Computed values

hexagonal Be(0001) on a fcc Pb(111) substrate; r2SCAN+rVV10; work of interfacial separation: 1.45 J/m2; shortest distance across the interface: 2.68 Å; Φ(Be) − Φ(Pb): 1.81 eV
hexagonal CdS(10-10) on an orthorhombic AlInN2(110) [wurtzite (10-10)] substrate; r2SCAN+rVV10; work of interfacial separation: 0.976 J/m2; shortest distance across the interface: 1.80 Å; interface dipole (ID): 1.13 eV
monoclinic SrNb2O6(010) on a PbFCl-type CaHBr(001) substrate; r2SCAN+rVV10; work of interfacial separation: 0.372 J/m2; shortest distance across the interface: 2.85 Å; interface dipole (ID): -0.321 eV
rhombohedral RbErO2(10-11) on a monoclinic MgMoO4(110) substrate; r2SCAN+rVV10; work of interfacial separation: 0.794 J/m2; shortest distance across the interface: 2.05 Å; interface dipole (ID): -3.17 eV
hexagonal LiPd(0001) on a rock-salt InTe(100) substrate, coincidence cell 2; r2SCAN+rVV10; work of interfacial separation: 1.63 J/m2; shortest distance across the interface: 2.56 Å; Φ(LiPd) − Φ(InTe): -0.629 eV
Sn(100) on Ti-ended PbTiO3(100) (tetragonal perovskite structure); r2SCAN+rVV10 (remark: this method failed a lab check: a work of adhesion's change between two substrates); work of separation (WoS): 0.580 J/m2; work of adhesion (capped at twice the metal surface energy): 0.584 J/m2; wetting angle θ: 90.9 °
bcc Ta(110) on a hexagonal Dy(0001) substrate, coincidence cell 2; r2SCAN+rVV10; work of interfacial separation: 3.29 J/m2; shortest distance across the interface: 2.89 Å; Φ(Ta) − Φ(Dy): 1.64 eV
R-3m CuAlO2(01-12) on I-42d AgGaS2(101), fit 2; r2SCAN+rVV10; work of interfacial separation: 0.610 J/m2; shortest distance across the interface: 1.95 Å; interface dipole (ID): -0.343 eV
fcc Al(111) on a cubic ScPt(111) substrate, coincidence cell 4; r2SCAN+rVV10; work of interfacial separation: 2.97 J/m2; shortest distance across the interface: 2.38 Å; Φ(Al) − Φ(ScPt): -0.238 eV
fcc Pd(111) on a rhombohedral Bi2Te3(0001) substrate; r2SCAN+rVV10 (remark: this method failed a lab check: work of separation); work of interfacial separation: 1.94 J/m2
tetragonal SrS2(112) on a tetragonal Cu2HgSiTe4(110) substrate, coincidence cell 3; r2SCAN+rVV10; work of interfacial separation: 0.791 J/m2; shortest distance across the interface: 2.24 Å; interface dipole (ID): -1.04 eV
rhombohedral YOF(0001) on a hexagonal BaAgSb(0001) substrate; r2SCAN+rVV10; work of interfacial separation: 0.267 J/m2; shortest distance across the interface: 2.86 Å; interface dipole (ID): 0.150 eV
rhombohedral KPrS2(0001) on an orthorhombic GeS(100) substrate; r2SCAN+rVV10; work of interfacial separation: 0.264 J/m2; shortest distance across the interface: 3.41 Å; interface dipole (ID): -1.08 eV
Pnma BaI2(001) on P63/mmc WSe2(0001); r2SCAN+rVV10; work of interfacial separation: 0.242 J/m2; shortest distance across the interface: 3.48 Å; interface dipole (ID): 0.322 eV
F-43m AlP(110) on Pm-3m BaZrO3(100); r2SCAN+rVV10; work of interfacial separation: 0.904 J/m2; shortest distance across the interface: 1.76 Å; interface dipole (ID): 1.48 eV
cubic NiAl(110) on a hexagonal V2AlC(0001) substrate; r2SCAN+rVV10; work of interfacial separation: 4.49 J/m2; shortest distance across the interface: 2.45 Å; Φ(NiAl) − Φ(V2AlC): 0.0268 eV
bcc Nb(110) on a cubic TiNiSn(110) substrate; r2SCAN+rVV10 (remark: this method failed a lab check: work of separation); work of interfacial separation: 3.76 J/m2
hexagonal Cr2AlC(0001) on a rhombohedral Bi2Te3(0001) substrate; r2SCAN+rVV10 (remark: this method failed a lab check: work of separation); work of interfacial separation: 2.42 J/m2
tetragonal Cu2HgGeS4(001) on a cubic PtP2(100) substrate; r2SCAN+rVV10; work of interfacial separation: 1.30 J/m2; shortest distance across the interface: 2.23 Å; interface dipole (ID): -0.280 eV
bcc Ta(110) on a bcc Cs(110) substrate, coincidence cell 2; r2SCAN+rVV10; work of interfacial separation: 1.04 J/m2; shortest distance across the interface: 3.56 Å; Φ(Ta) − Φ(Cs): 2.95 eV
Pnma CaZrO3(010) on I-42d MgSiAs2(100); r2SCAN+rVV10; work of interfacial separation: 1.67 J/m2; shortest distance across the interface: 1.65 Å; interface dipole (ID): -1.33 eV
Sb(0001) on Mo2N(101) (anti-anatase structure); r2SCAN+rVV10; work of separation (WoS): 1.21 J/m2; work of adhesion (capped at twice the metal surface energy): 0.601 J/m2; wetting angle θ: 0 °; interfacial distance: 2.25 Å
cubic GaP(100) on a tetragonal ZrO2(100) substrate; r2SCAN+rVV10; work of interfacial separation: 1.44 J/m2; shortest distance across the interface: 1.89 Å; interface dipole (ID): 1.49 eV
β′-NbRu(101) on a cubic SrTl(100) substrate; r2SCAN+rVV10; work of interfacial separation: 2.28 J/m2; shortest distance across the interface: 2.67 Å; Φ(NbRu) − Φ(SrTl): 0.507 eV
monoclinic Ag2SiS3(001) on an orthorhombic Si2N2O(010) substrate; r2SCAN+rVV10; work of interfacial separation: 1.12 J/m2; shortest distance across the interface: 2.26 Å; interface dipole (ID): -1.29 eV
fcc Ni(110) on a half-Heusler LiAlGe(110) substrate; r2SCAN+rVV10 (remark: this method failed a lab check: work of separation); work of interfacial separation: 3.48 J/m2
orthorhombic PdSi(101) on a γ′-Cu3Al(001) substrate; r2SCAN+rVV10; work of interfacial separation: 2.94 J/m2; shortest distance across the interface: 2.27 Å; Φ(PdSi) − Φ(Cu3Al): 0.0658 eV
cubic PbTiO3(100) on a rock-salt MgO(100) substrate; r2SCAN+rVV10; work of interfacial separation: 0.802 J/m2; shortest distance across the interface: 1.89 Å; interface dipole (ID): 0.497 eV
trigonal Ge2As2Te5(0001) on a monoclinic InTaO4(010) substrate; r2SCAN+rVV10; work of interfacial separation: 0.469 J/m2; shortest distance across the interface: 2.92 Å; interface dipole (ID): -0.709 eV
cubic SrZrO3(100) on a cubic ZnFe2O4(100) substrate; r2SCAN+rVV10; work of interfacial separation: 2.29 J/m2; shortest distance across the interface: 1.76 Å; interface dipole (ID): -0.864 eV
cubic GeTe(100) on a rhombohedral CrCl3(0001) substrate; r2SCAN+rVV10; work of interfacial separation: 0.270 J/m2; shortest distance across the interface: 3.72 Å; interface dipole (ID): -0.540 eV
cubic CaS(100) on a tetragonal BaTe3(001) substrate; r2SCAN+rVV10; work of interfacial separation: 0.231 J/m2; shortest distance across the interface: 3.31 Å; interface dipole (ID): -0.0188 eV